Simulation summary

Crystal  Space group  Case  Functional  Remark  Result
hexagonal BaZnOS  P63mc  -  r2SCAN  -  frequency of the lowest Γ-point optical mode (negative values denote imaginary frequencies) 50.21 1/cm; relative permittivity ε_r (electronic contribution, averaged over directions) 4.580; directionally averaged long-wavelength refractive index 2.140; birefringence (n_e − n_o) -0.202
tetragonal AgCuCdSiSe4  I-4  uniaxial strain ∥ [110]: +1.2%  r2SCAN  -  average volume per atom 24 Å³/atom
tetragonal intermetallic Sc3Ru2Au  P4/mmm  -  PBEsol  doubtful  bulk resistivity at room temperature 9 μΩ cm
tetragonal zinc lanthanum nitride ZnLa2N2  I4/mmm  -  PET-MAD-S 1.6 (machine-learned potential)  -  bulk modulus 108 GPa